Q: What does r²SCAN give for the Hf-Ti-Zn-In compound HfTiZnIn (P4mm) ((001) biaxial strain, ε∥ = +2.4%, ε⊥ = 0)?
A: The average nearest-neighbor distance is 2.889 angstrom, the shortest Ti nearest-neighbour distance is 2.798 angstrom and the maximum distance from Ti to its first-shell neighbors is 3.060 angstrom.

Task: estimate the r2SCAN+D3(BJ)-ATM result for Mg3Al2O6 (R3m) (on the lattice of Mg3Ga2O6).
Answer: ε∞ (isotropic average) 2.989, directionally averaged long-wavelength refractive index 1.729 and ne − no -0.031

Q: What does GGA-PBEsol give for Al4P2AsSb (R3m) (remark: without LO-TO splitting)?
A: The ω_max(Γ) is 429 cm-1.

Task: estimate the GGA-PBEsol result for rock-salt NbC (Fm-3m).
Answer: mean density of states in a window of roughly ±0.2 eV centred on EF 0.359 states/eV per atom, average band velocity magnitude at EF 8.186 10⁵ m/s, Drude ħω_p (rms average over x, y and z) 7.581 eV and directionally averaged resistivity–mean free path product 7.087 10⁻¹⁶ Ω m²